TiTaN2 [I41/amd], F migration by the interstitial mechanism, at the highest saddle for diffusion in three dimensions, F next to 1 Ti and 1 Ta and 2 N, host N displaced off the lattice sites
functional: r2SCAN meta-GGA
remark: the real crystal is probably full of vacancies, unlike this ideal one
vibrational energy ħω of F in the fixed host (lower of two modes across the path): 68 meV
vibrational energy ħω of F in the fixed host (higher of two modes across the path): 81 meV